Nb5Ag in Cmmm, +3% uniaxial strain along [100] by MACE-MPA-0 (machine-learned potential) (remark: without LO-TO splitting) => maximum zone-center phonon frequency (no LO-TO splitting) 189 cm⁻¹
Ga2ZrMg in P4/mmm, no. 123 by r²SCAN (remark: without LO-TO splitting) => maximum zone-center phonon frequency (no LO-TO splitting) 305 cm⁻¹
In2Hf2N in R-3m, no. 166 by PBEsol (remark: without LO-TO splitting) => maximum zone-center phonon frequency (no LO-TO splitting) 539 cm⁻¹
NbGaO4 in C2/m, no. 12, +1.5% (001) biaxial strain, out-of-plane dimension fixed by r²SCAN (remark: without LO-TO splitting) => maximum zone-center phonon frequency (no LO-TO splitting) 898 cm⁻¹